Calculated properties

Crystal & System & Functional & Remark & Ta 4f7/2 binding energy shift relative to the substrate peak [eV] \\
\hline
bare cubic TaN(100), distorted & surface Ta atom (bonded to 5 N, and to S of the adsorbate; 0.6 Å below the adsorbate-free surface's top heavy atom; one of 2 alike) beside reacted H2S (split into SH (on Ta) and H (on Ta)), coverage 0.65 per nm² & PBEsol ΔSCF on r²SCAN+rVV10 geometries & its lab check passed, but had no case like this; the thin slab distorts; the surface is metastable, as it has a lower form; the slab is probably too thin, so it may be 0.4 eV off; other products may be lower & -0.31 \\